A film, in (110) orientation, of iron monosilicide (approx. thickness 14 Å, Os instead of the outermost Fe) was studied in HSE06, where its theoretical VBM–CBM gap equals 0.00 eV. Within optB88-vdW, a film, in (110) orientation, of Cs2NaScH6 (approx. thickness 9 Å, Br instead of the outermost H) is found to have a theoretical VBM–CBM gap of 1.12 eV.